Calculated properties

We ran DFT-PBEsol on orthorhombic Au4 Cs1 O4 Rb3 in #44 (remark: doubtful) and found that its harmonic mean of the directional hole effective masses is 4.463 m_e.

We ran DFT-r2SCAN on tetragonal Bi1 O8 Sb1 V2 in #82 and found that its harmonic mean of the directional hole effective masses is 1.231 m_e.

We ran DFT-r2SCAN on orthorhombic Al2 Mg1 Te4 in #40 and found that its harmonic mean of the directional hole effective masses is 0.628 m_e.

We ran mTASK on a nanosheet of rhombohedral Te1 Zn1 in #166 (thickness of 2 layers) and found that its harmonic mean of the directional hole effective masses is 0.264 m_e.

When orthorhombic B1 Se1 in #42 is calculated with rVV10, the harmonic mean of the directional hole effective masses is 0.623 m_e.

We ran DFT-r2SCAN on orthorhombic Ac2 Cu2 O2 S1 Se1 in #74 and found that its harmonic mean of the directional hole effective masses is 0.756 m_e and its excess enthalpy over a mechanical mixture of P4/nmm AcCuOS and P4/nmm AcCuOSe is -1.136 meV atom⁻¹.

When rhombohedral B1 Ga4 P5 in #160 is calculated with rMS-RPBEl, the harmonic mean of the directional hole effective masses is 0.241 m_e.

We ran HSEsol on tetragonal Ga2 Ge1 Te1 in #122 and found that its harmonic mean of the directional hole effective masses is 0.115 m_e.

When SrTl2O2 in R-3m is calculated with vdW-DF3-opt2, the harmonic mean of the directional hole effective masses is 0.657 m_e.

We ran DFT-r2SCAN on Na2LaSbTe3S in Pm and found that its harmonic mean of the directional hole effective masses is 0.495 m_e, its polycrystalline shear modulus in the Voigt-Reuss-Hill approximation is 15.15 GPa, its aggregate Young's modulus Y (VRH) is 38.47 GPa, its isotropic Poisson ratio (VRH) is 0.270, its longitudinal wave velocity of the polycrystalline aggregate is 3.181 km/s and its vt (polycrystal) is 1.786 km/s.

We ran DFT-PBEsol on monoclinic Cd1 Hg1 S4 Zn2 in #8 and found that its harmonic mean of the directional hole effective masses is 0.284 m_e.

When monoclinic As1 H1 Rb2 Zn1 in #11 is calculated with DFT-PBEsol (remark: doubtful), the harmonic mean of the directional hole effective masses is 1.903 m_e.

When rhombohedral Al2 B2 P3 Sb1 in #160 is calculated with HLE17, the harmonic mean of the directional hole effective masses is 0.306 m_e.

When tetragonal Lu2 O8 P1 Sb1 in #111 is calculated with DFT-r2SCAN (remark: doubtful), the harmonic mean of the directional hole effective masses is 2.885 m_e.

We ran DFT-HSE06 on Ga4Ge2SeS in I-4 and found that its harmonic mean of the directional hole effective masses is 0.264 m_e and its excess enthalpy over a mechanical mixture of I-42d Ga2GeS and I-42d Ga2GeSe is 2.905 meV atom⁻¹.

When trigonal Br1 Po1 Sb1 in #156 is calculated with r2SCAN+D3(BJ), the harmonic mean of the directional hole effective masses is 0.202 m_e.